| formula | symmetry | system | method | remark | electron band mass [m_0] |
|---|---|---|---|---|---|
| rhombohedral Ga4AlInN6 | R3 | - | HLE17 | - | 0.20 |
| tetragonal BeGa2Te4 | I-4 | +2% biaxial strain parallel to (001) | PBEsol+D3(BJ) | doubtful | 0.24 |
| P4SeO7 | P-1 | at 8 GPa | r2SCAN+D3(BJ) | - | 0.78 |
| monoclinic InAl2P2Sb | Cm | - | DFT-HSE06 | doubtful | 0.34 |
| tetragonal Nb2Co2GaBi | I-42d | - | DFT-PBEsol | doubtful | 0.27 |
| rhombohedral SrSnZr2O6 | R3 | at 4 GPa | DFT-r2SCAN | - | 0.78 |
| HP-clinoenstatite magnesium metasilicate | - | - | DFT-PBEsol | - | 0.41 |
| weberite-type La3NbO7 | Pnma | +1.2% biaxial strain parallel to (100) | DFT-HSE06 | doubtful | 1.57 |